Simulation summary

optB86b-vdW on r2SCAN geometries predicts that dissolved Au in Pd2Si (space group P-62m) (rich limits set by the pure elements or spontaneous vacancies, ignoring other compounds) (remark: the same calculation in r2SCAN missed its lab check) has an equilibrium activation energy Q for diffusion via Pd vacancies in the Pd-rich limit, measured from its lowest-energy site of 3.61 eV and an activation energy for Pd-vacancy-mediated diffusion at equilibrium under Si-rich conditions, referenced to the most stable site of 1.60 eV.